Calculated properties

According to HSE06, C hopping along O-Si⁴⁺-O at a Si(001)/SiO2 interface, model A (around 19: Si-O-Si 144° and 155°) has a formation energy (reference: atom in c-Si) of 3.47 eV and an energy after the jump minus energy before of 1.10 eV.
At the HSE06 level, Si hopping along O-Si⁴⁺-O at a Si(001)/SiO2 interface, model A (around 18: Si-O-Si 144° and 154°) shows a formation energy (reference: atom in c-Si) of 2.92 eV, an energy after the jump minus energy before of 1.30 eV and an E_mig of 2.01 eV.
According to HSE06, P migration along the Si³⁺–O–Si⁴⁺ bridge at the Si(001)/SiO2 interface (model B, across site 2, ∠Si–O–Si = 125°) under -1.2% strain has a formation energy (reference: atom in c-Si) of 3.97 eV and an energy after the jump minus energy before of 0.680 eV.